GGA-PBEsol gives the A-type step on the (111) surface of cubic iridium (space group Fm-3m, cubic) (unreconstructed, one layer high, from the vicinal (112) surface with terraces 6.3 Å wide) an E_step(unrelaxed) − E_step(relaxed) per step period of 152 meV, an excess broken bonds over the flat terrace per repeat unit of the step edge (bond length ≤ 3.25 Å) of 2, a step-edge repeat length of 2.71 Å and a step height h of 2.21 Å.
GGA-PBEsol predicts that the [011]-oriented step edge on the aluminum-terminated (100) face of cubic ruthenium monoaluminide (space group Pm-3m, cubic) (unreconstructed, one layer high, from the vicinal (2 -1 1) surface with terraces 4.2 Å wide, third lowest-energy edge termination in PBEsol at midway chemical potentials, whose least coordinated atom is Ru with 8 neighbours, with 1 fewer Al atom per period than the crystal and its terraces would have) has an E_step(unrelaxed) − E_step(relaxed) per step period of -278 meV, an excess broken bonds over the flat terrace per repeat unit of the step edge (bond length ≤ 3.09 Å) of 4, a step-edge repeat length of 4.21 Å and a step height h of 2.98 Å.